Computed values

Si2Zr (Cmcm), Sc diffusing by the vacancy mechanism, replacing Zr, paired with a vacancy on the Zr sublattice, axis lengths c < a < b, element-rich limits from the pure elements or spontaneous vacancy formation, ignoring other compounds / optB86b-vdW on r²SCAN geometries (remark: the same calculation in r2SCAN missed its lab check; diffusion in real samples may be far faster) / Q with thermal equilibrium vacancies (Zr-rich limit): 8.58 eV / Q with thermal equilibrium vacancies (Si-rich limit): 6.57 eV
Nb (Im-3m), Ir diffusing by the vacancy mechanism, substituting for Nb, as a complex with a vacant Nb site / optB86b-vdW on r²SCAN geometries (remark: the same calculation in r2SCAN missed its lab check on differences between solutes) / diffusion activation energy at the equilibrium vacancy concentration: 4.43 eV / E_a for diffusion at constant c_v: 1.63 eV
N3Nb4 (I4/mmm), Fe diffusing by the vacancy mechanism, Nb-site species + V_Nb pair, chemical-potential range cut off by elemental precipitation or spontaneous vacancies, stability against other compounds not imposed / r²SCAN (remark: this method missed its lab check; diffusion in real samples may be far faster) / Q with thermal equilibrium vacancies (Nb-rich limit): 4.97 eV / Q with thermal equilibrium vacancies (N-rich limit): 3.34 eV
NTa (P-62m), Ir diffusing by the vacancy mechanism, Ta-site species + V_Ta pair, chemical-potential range cut off by elemental precipitation or spontaneous vacancies, stability against other compounds not imposed / RPBE on r²SCAN geometries (remark: the same calculation in r2SCAN missed its lab check; may not be converged with the cell's size; diffusion in real samples may be far faster) / Q with thermal equilibrium vacancies (Ta-rich limit): 5.28 eV / Q with thermal equilibrium vacancies (N-rich limit): 3.31 eV
AlCTa2 (P63/mmc), Mo diffusing by the vacancy mechanism, substituting for Al, as a complex with a vacant Al site / r²SCAN (remark: this method missed its lab check; diffusion in real samples may be far faster) / activation energy for diffusion including the vacancy formation energy relative to bulk aluminum: 4.38 eV
CTi (Fm-3m), Ga diffusing by the vacancy mechanism, C-site species + V_C pair, chemical-potential range cut off by elemental precipitation or spontaneous vacancies, stability against other compounds not imposed / RPBE on r²SCAN geometries (remark: the same calculation in r2SCAN missed its lab check; diffusion in real samples may be far faster) / Q with thermal equilibrium vacancies (Ti-rich limit): 2.35 eV / Q with thermal equilibrium vacancies (C-rich limit): 2.85 eV
Pd2Si (P-62m), Li diffusing by the vacancy mechanism, Pd-site species + V_Pd pair, chemical-potential range cut off by elemental precipitation or spontaneous vacancies, stability against other compounds not imposed / PBEsol on r²SCAN geometries (remark: the same calculation in r2SCAN missed its lab check; the whole cell distorts, so it may depend on the cell's size; diffusion in real samples may be far faster) / Q with thermal equilibrium vacancies (Pd-rich limit): 3.14 eV / Q with thermal equilibrium vacancies (Si-rich limit): 1.99 eV
AlRh (Pm-3m), Ag diffusing by the vacancy mechanism, Rh-site species + V_Rh pair, chemical-potential range cut off by elemental precipitation or spontaneous vacancies, stability against other compounds not imposed / optB86b-vdW on r²SCAN geometries (remark: the same calculation in r2SCAN missed its lab check; an upper bound; diffusion in real samples may be far faster) / Q with thermal equilibrium vacancies (Rh-rich limit): 4.84 eV / Q with thermal equilibrium vacancies (Al-rich limit): 3.11 eV